Within r2SCAN+rVV10, a parallel bilayer of H-WTe2 on GaS with its upper layer shifted 5/12 of the cell's long diagonal from AbbA AbA stacking (sites lettered from the bottom, anions in capitals, strained to a common lattice, AbbA BcB is at 1/3) (remark: not checked against measurements) is found to have an energy relative to AbbA BcB stacking of 5.76 meV per unit cell, an interlayer spacing between the facing atomic planes of 3.501 Å and an electrostatic potential step (vacuum above minus below) of -32.6 mV.